| Compound | Symmetry | Theory | Result |
|---|---|---|---|
| LaCuAsO | P4/nmm | r²SCAN | interband part of Im ε(ω) at a photon energy of 0.5 eV 18; interband part of Im ε(ω) at a photon energy of 0.75 eV 3.5; interband part of Im ε(ω) at a photon energy of 1 eV 0.50; interband part of Im ε(ω) at a photon energy of 1.25 eV 0.42; interband part of Im ε(ω) at a photon energy of 1.5 eV 0.49; interband part of Im ε(ω) at a photon energy of 2 eV 1.0 |
| DyIrGe | Pnma | r²SCAN | interband part of Im ε(ω) at a photon energy of 0.5 eV 27; interband part of Im ε(ω) at a photon energy of 0.75 eV 22; interband part of Im ε(ω) at a photon energy of 1 eV 24; interband part of Im ε(ω) at a photon energy of 1.25 eV 23; interband part of Im ε(ω) at a photon energy of 1.5 eV 20; interband part of Im ε(ω) at a photon energy of 2 eV 13 |
| Y6Sb2Te3S | C2/m | r2SCAN+rVV10 | interband part of Im ε(ω) at a photon energy of 3 eV 7.1; interband part of Im ε(ω) at a photon energy of 5 eV 9.2 |
| CaAg3Zn2 | P63/mmc | r²SCAN | interband part of Im ε(ω) at a photon energy of 0.5 eV 68; interband part of Im ε(ω) at a photon energy of 0.75 eV 34; interband part of Im ε(ω) at a photon energy of 1 eV 27; interband part of Im ε(ω) at a photon energy of 1.25 eV 21; interband part of Im ε(ω) at a photon energy of 1.5 eV 13; interband part of Im ε(ω) at a photon energy of 2 eV 10 |
| MgCu2In | P63/mmc | r²SCAN | interband part of Im ε(ω) at a photon energy of 3 eV 16; interband part of Im ε(ω) at a photon energy of 5 eV 3.9 |
| La2Pd3GaSi4 | P-4m2 | r²SCAN | interband part of Im ε(ω) at a photon energy of 3 eV 13; interband part of Im ε(ω) at a photon energy of 5 eV 8.2 |
| BaIr4Ge6 | Fmm2 | r²SCAN | interband part of Im ε(ω) at a photon energy of 0.5 eV 8.5; interband part of Im ε(ω) at a photon energy of 0.75 eV 7.6; interband part of Im ε(ω) at a photon energy of 1 eV 11; interband part of Im ε(ω) at a photon energy of 1.25 eV 9.5; interband part of Im ε(ω) at a photon energy of 1.5 eV 13; interband part of Im ε(ω) at a photon energy of 2 eV 17 |
| Sc5AgIn4 | P4/mmm | r²SCAN | interband part of Im ε(ω) at a photon energy of 0.5 eV 51; interband part of Im ε(ω) at a photon energy of 0.75 eV 37; interband part of Im ε(ω) at a photon energy of 1 eV 32; interband part of Im ε(ω) at a photon energy of 1.25 eV 25; interband part of Im ε(ω) at a photon energy of 1.5 eV 19; interband part of Im ε(ω) at a photon energy of 2 eV 16 |